r²SCAN+U gives Nb2VO5 (P21) a cell volume per atom of 11.6 Å^3/atom. PBEsol+DMFT at 600 K with a fixed double counting predicts that LiCo2Ge (Fm-3m) (double counting: fixed, bands: pbesol, kelvin: 600) has a magnetic-ion character at the poorer band edge in DMFT, set to 0 if gapless or if a wide band determines the gap of 0.00 %.